With r2SCAN on HSE06 geometries, we obtain for the copper-sulfur pair (Cu_i–S_O) in monoclinic HfO2 (charge 0, spin 1/2, on the O site with 3 Hf at a mean 2.08 Å, about C1 symmetry, nucleus: O with 4 Hf at 2.14 to 2.28 Å, 3.01 Å from the atom with the most spin) (remark: this charge is never the stable one; in a test radical the isotropic part was over 25% off the all-electron value) a Fermi contact hyperfine coupling a_iso of ¹⁷O of -18.1 MHz and a uniaxial hyperfine constant b of the oxygen-17 nucleus (A∥ = a + 2b) of -7.25 MHz. Calculations on the zirconium-gallium pair (Zr_Al–Ga_Al) in sapphire (Al2O3) (charge 0, spin 1/2, about C1 symmetry, nucleus: O with 2 Al at 1.82 to 1.86 Å, 1 Ga at 2.07 Å and 1 Zr at 2.19 Å, 2.19 Å from the atom with the most spin) with r2SCAN on HSE06 geometries (remark: this charge is never the stable one; in a test radical the isotropic part was over 25% off the all-electron value) yield a Fermi contact hyperfine coupling a_iso of ¹⁷O of -12.3 MHz and a uniaxial hyperfine constant b of the oxygen-17 nucleus (A∥ = a + 2b) of -3.73 MHz.